DFT results

HSE06 run on C3 Si3 Sn2 (space group Pm) (remark: without LO-TO splitting) finished: highest-frequency Γ mode without LO–TO splitting = 1034 cm-1
PET-OMat-S (machine-learned potential) run on rock salt tantalum(IV) carbide (space group Fm3̄m), -1.5% biaxial strain in the (110) plane, other dimensions held (remark: without LO-TO splitting) finished: highest-frequency Γ mode without LO–TO splitting = 566 cm-1